Computed values

crystal; space group; functional; heat of formation [eV atom⁻¹]
PtNiSi4; R-3m; DFT-LDA; -0.45
HgAgNaGeSSe3; #1; AM05; -0.37